First-principles data

With PBEsol+DMFT, we obtain for MnFe₂Ga intermetallic (#225) (remark: not the ground state) a largest lasting moment of a d shell in the paramagnet of 2.480 μB and a largest instantaneous moment of a d shell of 2.892 μB.